Simulation summary

## unsupported 8-cation-layer (011) slab cleaved from ferroelectric o-Hf0.5Zr0.5O2 (Pca21), polar c axis, layer-by-layer Hf/Zr ordering, 3 adsorbed HCl per face per 37 Å² surface unit cell
r2SCAN+rVV10 results
remark: not checked against measurements; it may have no barrier to the lower form; only metastable
change from the bulk in the spacing between cation layers 7 and 8 (counted from the polarization's positive face): 5.5 %